## lone Zn ad-atom directly on ZrN(100), with no layer in between
r²SCAN+rVV10 results
remark: the program warned about an electronic state
adatom–N bond length (shortest) at the most stable site: 2.16 Å
zad − z_top(clean) at the lowest-energy site: 2.02 Å
net atomic charge from Bader analysis at the most stable site: -0.37 e
adatom local spin magnetic moment, magnitude, by Hirshfeld analysis at the energetically most favourable site: 0.00 μB

## 2H polytype of MoS₂ (P63/mmc) with selenium replacing 6.25% of the sulfur (2.3×10²¹ dopant atoms per cm³), layered bulk, neutral dopants in a periodic supercell, undoped r2SCAN+rVV10 lattice parameters, without SOC
r²SCAN on r²SCAN+rVV10 geometries results
remark: not checked against measurements
conduction valley energy at K relative to the CB edge, undoped host: 0.064 eV
doping-induced change in the energy of the K electron valley above the conduction band edge: 0.059 eV

## MgO, Li_Mg-F_O associate, lowest-energy configuration for each charge state
r2SCAN results
remark: not checked against measurements
lowest eigenvalue of the elastic dipole tensor in charge state 0 (positive for lattice expansion): -0.4 eV
middle principal value of the elastic dipole tensor Pij at q = 0 (positive = expands the crystal): 0.3 eV
highest principal component of the elastic dipole tensor, P_max (charge state 0, positive for expansion of the host): 0.3 eV

## reduced-density amorphous InGaZnO₄ (ρ = 5.24 g cm⁻³), O atom (neighbours Ga at 1.88 Å (which has 4 O), In at 2.10 Å (6 O), Zn at 2.22 Å (5 O), In at 2.36 Å (5 O); 2.82 Å from the defect) at an O vacancy (charge +2; the missing O was bonded to 1 In, 1 Ga and 2 Zn; nearest metals In at 2.3 Å, Zn at 2.4 Å, Zn at 2.5 Å, Ga at 2.8 Å and Zn at 3.4 Å), broadening = 1 eV, energy calibrated to expt. ZnO peak
r²SCAN with half a core hole results
remark: such values missed their lab check; a learned potential made the glass
O K-edge XANES onset energy at σ = 0.25 Mb: 531.11 eV
intensity-weighted mean energy of the O K-edge absorption (528–548 eV): 538.79 eV
location of the 1st of 4 maxima in the O K-edge absorption cross-section: 534.0 eV
energy of the 2nd of 4 maxima in the oxygen K-edge X-ray absorption spectrum: 538.4 eV
energy position of peak 3 of 4 in the O K-edge absorption spectrum: 540.4 eV
E_peak (O K-edge XAS, peak 4 of 4): 545.4 eV

## clean p(2×2)-reconstructed Si₀.₅Ge₀.₅(100) surface with asymmetric dimers, surface Ge atom (bonded to Si and 2 Ge, and to Mo of the adsorbate; 0.5 Å below the adsorbate-free surface's top heavy atom) beside reacted Mo(CO)6 (split into C5MoO5 (on Ge and Si) and CO (on Si)), adsorbed at an areal density of 0.82/nm²
r²SCAN ΔSCF on r²SCAN+rVV10 geometries results
remark: its lab check passed, but had no case like this; one random arrangement of the alloy; a 3p hole stands in for the 3d one; other products may be lower
binding energy Eb of the germanium 3d5/2 level with respect to the vacuum level of the surface without adsorbates (calibrated to one measured line): 33.95 eV
Ge 3d5/2 CLS relative to the substrate component: 0.03 eV
Ge 3d5/2 core-level shift excluding final-state screening, relative to the same line of the substrate: 0.17 eV
final-state (screening) contribution to the Ge 3d5/2 binding energy shift from the substrate line: -0.14 eV

## O-vacancy defect near the interface between HfO₂ and GaAs(110), 0.8 Å into the amorphous HfO2 from interface 1, the upper (110) face of GaAs against HfO2, at a site bonded to 1 Ga + 2 Hf
HSE06 results
remark: one site in one model; one charge is only metastable; a lower structure may be missing; this method missed its lab check; includes rebonding
mass-weighted atomic displacement on charge capture or emission, ΔQ (+2/0): 10.8 amu^½ Å

## the aqueous oxidation of the Si-H bond of Si(SiH3)2(OH)-H (a cluster model of silicon) by H2O2 with HF, 3 further explicit waters, etchant at 1 mol/L, its parts already together, multistep oxidation
B3LYP-D4/C-PCM results
remark: this method missed its lab check
Gibbs free energy increase at 25 °C between the two points that define the ωB97M-V barrier: 99.1 kJ mol⁻¹

## NH₂NH(ads) on Ru(101̄5) at a preadsorbed dmpd coverage of 1.2 nm⁻², 1.69 nm² cell, dmpd: 2,4-dimethylpentadienyl
rev-vdW-DF2 results
d(N_ads–Ru_surf), shortest: 2.11 Å
intra-adsorbate N–H bond length: 1.03 Å
nitrogen–nitrogen bond length in the adsorbate: 1.45 Å

## gas-phase reaction between Ta(CH₃)₃Cl₂ and atomic Br yielding Ta(CH₂)(CH₃)₂Cl₂ and HBr by abstraction
ωB97X-D3(BJ) results
C–H bond distance (reacting bond, first reactant): 1.10 Å
Mayer bond order of the first reactant's reacting carbon–hydrogen bond: 0.93
Ta partial charge in the first reactant (Hirshfeld scheme): 0.68 e
Hirshfeld atomic charge of the carbon at the reaction centre in the first reactant: -0.27 e

## an As dangling bond (backed by two Ga and one As) with O in place of the As near the interface of Al2O3 on As-terminated GaAs(001), 1.2 Å into the GaAs from interface 2, the lower As-terminated (001) face of GaAs against Al2O3
HSE06 results
remark: one site in one model
net spin moment of the cell at charge -1: 1 μB
distance from the O atom to its nearest bonded neighbor, Ga, in the -1 charge state: 1.827 Å
intrinsic atomic orbital (IAO) partial charge of O in charge state -1: -0.80 e
largest atomic Hirshfeld spin population, on As, charge state -1: 0.67 μB

## amorphous HfO2 with 6.7 F per nm², Cl atom (in Cl5Si2; bonded to Si; one of 4 alike) of reacted Si2Cl6 (split into Cl5FSi2 (with F from the slab, on Hf) and Cl (on Hf)), coverage 0.84 per nm²
r²SCAN ΔSCF on r²SCAN+rVV10 geometries results
remark: not checked against measurements; one small patch, and a learned potential made the glass; the surface is metastable, as it has a lower form; other products may be lower
Cl 2p3/2 binding energy shift relative to Cl bonded to Si in gas-phase Si₂Cl₆: -0.29 eV
initial-state contribution to the chlorine 2p3/2 chemical shift from chlorine bonded to silicon in Si₂Cl₆ vapour: 0.61 eV
final-state relaxation contribution to the Cl 2p3/2 chemical shift from chlorine bonded to silicon in the free Si₂Cl₆ molecule: -0.90 eV

## gaseous VH(vinyl)2, name: hydridodivinylvanadium
ωB97M-V//ωB97X-D3(BJ) results
remark: not checked against measurements
AEA (anion rearranges): 1.12 eV

## Mo (Im3̄m), ordered alloy with Ag on 1 of 16 Mo sites, neutral Mo₁₅Ag supercell, space group Pm-3m, uniaxial tension along [100], transverse stresses relaxed
r2SCAN results
remark: not checked against measurements; earlier instabilities weren't tested
tensile σ_ideal (first true-stress peak): 23.1 GPa
engineering strain corresponding to the ideal tensile strength: 12.5 %
relative change in theoretical tensile strength σth vs. the pure host: -26.9 %

## a-SiO₂ with 2.1 OSiMe3/nm² and 2.1 OH/nm², O atom (in C2HF3O2; bonded to C, and to Si of the surface) of reacted CF3COOH (turned into C3H4F3O2 (with CH3 from the slab, on Si)), adsorbed at an areal density of 0.69/nm²
r²SCAN+rVV10 results
remark: one small patch, and a learned potential made the glass; the surface is metastable, as it has a lower form; other products may be lower
r(O-C): 1.40 Å
oxygen–silicon bond distance to the surface: 1.66 Å
height h above the top non-H atom of the adsorbate-free slab: -0.2 Å

## β-Si3N4 (P63/m), Hf on Si's site next to Mg on Si's site, charge -2, atom: Hf with 5 N at 1.89 to 2.70 Å, part of the defect
PBEsol ΔSCF on r²SCAN geometries results
remark: such values missed their lab check, which had only other elements; the frozen core may make Hf's shifts 10 to 20% too large
ΔEB(Hf 4f) relative to Hf_Si (q = 0): -1.44 eV

## an interstitial N2 molecule in amorphous Ga-Zn oxide (Ga:Zn = 1:1), at a site beside a void where it rests at charge 0 as an N2 molecule, with N bonded to Zn at 2.42 Å, and N bonded to no metal, Fermi level at the conduction band minimum, against N2 gas
HISS results
remark: a learned potential made the glass; not checked against measurements; without dispersion; one site in one model
energy required to form the defect in charge state 0: 0.86 eV